Q: What does DFT (PBEsol) give for IrBi2 (Pnnm)?
A: The calculated density is 13.55 g/cm^3 and the DOS at the Fermi level is 0.40 per eV per atom.

Q: What does HSE06 hybrid DFT give for Sc2Er4O9 (No. 12) (remark: 4f levels left out)?
A: The calculated E_gap is 5.43 eV.